Calculated properties

Crystal; Space group; System; Method; Remark; Result
Mg2SnO4; Pbam; -; r2SCAN meta-GGA; -; mean atomic volume 11 A^3/atom
Pt8Te; I4/mmm; -; GGA-PBEsol; -; lowest zone-center optical phonon frequency (negative if imaginary) 50.71 cm^-1
Zr2Co2Sn; P4/mbm; (100) surface, 3.5 Å film; HSEsol; doubtful: it includes the strain energy of another functional's geometry; surface formation energy 2.1 J m-2
CsAgZrF6; P312; neutral H at an interstitial site, 27 atoms per supercell; HSE06 hybrid DFT; -; "calculated largest energy gap near the Fermi level 3.472 eV; calculated gap between the highest occupied and lowest unoccupied levels 1.833 eV; total magnetization of the cell 1 μB; largest local magnetic moment (spin contribution) 0.211 μB"
La6TiNbBi10; P-31m; -; PET-OMat-S (machine-learned potential); -; "G_VRH 25.60 GPa; VRH Young's modulus 66.21 GPa; max. Γ phonon freq. (computed cell) 178.0 cm^-1; mixing enthalpy with respect to P63/mcm La3TiBi5 and P63/mcm La3NbBi5 -0.843 meV per atom; Poisson's ratio from the Hill-averaged bulk and shear moduli 0.293; longitudinal acoustic velocity (polycrystalline average) 3.058 km s⁻¹"
Ba2Au3CuAs4; C222; Ge on the As site (site 3 of 3), 1/12 substitution; r2SCAN meta-GGA; -; near-Fermi-level density of states (DOS, window half-width ≈ 0.4 eV) 0.351 states/eV per atom
TaGe; P213; As substituting for Ge, 1 in 16; r2SCAN meta-GGA; -; "a-axis length 5.107 angstrom; avg. dopant–NN distance (13 neighbors) 2.934 angstrom; relative change in mean atomic volume -0.075 %"
Cu2SbPS6; Cm; -; DFT-LDA; doubtful: it includes the strain energy of another functional's geometry; mixing enthalpy with respect to C2/m CuPS3 and C2/m CuSbS3 0.853 meV per atom
In4AlP2Sb3; C2; (100)-oriented surface, 19.5 Å thin film; HSE12s+SOC; -; IP 4.5 eV
1T-SiTe2; P-3m1; -; GGA-PBEsol; -; near-Fermi-level density of states (DOS, window half-width ≈ 0.4 eV) 0.468 states/eV per atom
Hf4Te3Se; C2; -; r2SCAN meta-GGA; -; mean atomic volume 22 A^3/atom
Zr4NbN4; I4/m; -; vdW-DF3-opt1; -; near-Fermi-level density of states (DOS, window half-width ≈ 0.2 eV) 0.357 states/eV per atom
HfFe5B2; Immm; -; DFT-LDA; -; "near-Fermi-level density of states (DOS, window half-width ≈ 0.4 eV) 0.808 states/eV per atom; spin polarization ratio near the Fermi energy -22.72 %; largest local magnetic moment (spin contribution) 1.885 μB"
Sc2Rh5AlB2; P4/mbm; neutral Rh vacancy (4-fold site), 40 atoms per supercell; optB88-vdW; -; calculated gap between the highest occupied and lowest unoccupied levels 0.000 eV
PdAuAgIn; I-4m2; -; SG4; -; heat of formation -0.3 eV atom⁻¹
MgCu2SiS2Se2; Fmm2; -; optPBE-vdW; -; electron band mass 0.18 m_0
Sr2MnTe2F2; P-4m2; neutral Sr on the Mn site, 28 atoms per supercell; PBEsol+DMFT; -; "largest persistent d-electron local moment in the paramagnet 4.814 μB; largest instantaneous d-electron local moment 4.834 μB"
Hf6C3N2O; P-1; neutral C vacancy (site 2 of 2), 36 atoms per supercell; r2SCAN+D3(BJ)+SOC; -; near-Fermi-level density of states (DOS, window half-width ≈ 0.4 eV) 0.272 states/eV per atom
Hf2CrB6; P6/mmm; (10-10)-oriented surface, 4.6 Å thin film; GGA-PBEsol; doubtful; "near-Fermi-level density of states (DOS, window half-width ≈ 0.2 eV) 0.508 states/eV per atom; largest local magnetic moment (spin contribution) 1.141 μB"
Pt4Cu3Al3; P1; neutral Pt vacancy (next to 3 Al, 5 Cu and 3 Pt), 30 atoms per supercell; HSE06 hybrid DFT; -; near-Fermi-level density of states (DOS, window half-width ≈ 0.4 eV) 0.298 states/eV per atom
Rh2AgSn2; P4/mbm; (101) surface, 11.4 Å film; GGA-PBEsol; -; near-Fermi-level density of states (DOS, window half-width ≈ 0.2 eV) 0.479 states/eV per atom
HfNbCSn; P-3m1; -; optB88-vdW; -; near-Fermi-level density of states (DOS, window half-width ≈ 0.4 eV) 0.389 states/eV per atom
Y5Co2Pt; Fmmm; Zn on the Co site, 1/8 substitution; MACE-MPA-0 (machine-learned potential); -; ΔE_sub 0.1 eV
TiWN; I41md; (110)-oriented surface, 8.9 Å thin film; v2-sregTM; -; near-Fermi-level density of states (DOS, window half-width ≈ 0.2 eV) 0.751 states/eV per atom
ScGe3; P63/mmc; -; PET-MAD-S 1.6 (machine-learned potential); -; mean atomic volume 18 A^3/atom
RuCo3Cu; R3m; (11-20) surface, 7.6 Å film; r2SCAN meta-GGA; doubtful: it includes the strain energy of another functional's geometry; surface formation energy 2.3 J m-2
Mg6RhAg; I4/mmm; (100)-oriented surface, 9.1 Å thin film; r2SCAN meta-GGA; -; "average distance from each atom to its closest neighbor 2.775 angstrom; slab thickness between the outermost nuclei 7.048 angstrom; minimum atomic pair distance r_min 2.595 angstrom"
CsLiTeBr2Cl4; C2; -; GGA-PBEsol; doubtful; hole conductivity effective mass (directional harmonic mean) 4.365 m_0
Sr3Pd2Sn3; C2/m; (010)-oriented surface, 7.0 Å thin film; r2SCAN meta-GGA; -; workfunction 3.6 eV
fluorite-type PtSn2; -; (311)-oriented surface, 3.9 Å thin film; DFT-LDA; -; near-Fermi-level density of states (DOS, window half-width ≈ 0.2 eV) 0.662 states/eV per atom
VMo4; R-3m; -; r2SCAN meta-GGA; -; near-Fermi-level density of states (DOS, window half-width ≈ 0.2 eV) 0.502 states/eV per atom
HfZr3Ni4Au2; Amm2; -; PET-OMat-S (machine-learned potential); -; bulk elastic modulus 151 GPa